Calculated properties

low-density a-InGaZnO₄ model with ρ = 5.24 g·cm⁻³, O atom (bonded to 1 In and 2 Ga; 3.54 Å from the defect) at an O vacancy holding one H (charge +1; as H on metal; the missing O was bonded to 2 In, 1 Ga and 1 Zn; nearest metals Ga at 1.8 Å, Zn at 2.0 Å, In at 2.5 Å, In at 3.1 Å and In at 3.7 Å) by LAK on r2SCAN geometries (remark: such values missed their lab check; a learned potential made the glass) -> ¹⁷O quadrupole coupling constant (C_Q) 5.13 MHz